First-principles data

Formula; Symmetry; Functional; States at the Fermi level [per eV per atom]
Y5BiSb4; R-3m; r2SCAN+rVV10; 0.12
Zr2PTe; R3m; DFT (r2SCAN); 0.52